DFT results

Task: estimate the rMS-RPBEl result for Nb substituting for Ti in L12 TiIr3 (Pm-3m) (1 in 8).
Answer: mean density of states in a window of roughly ±0.4 eV centred on EF 0.659 states/eV per atom

Task: estimate the r2SCAN meta-GGA result for tetragonal PbPt2Hf (P4/mmm, #123).
Answer: mean density of states in a window of roughly ±0.4 eV centred on EF 0.596 states/eV per atom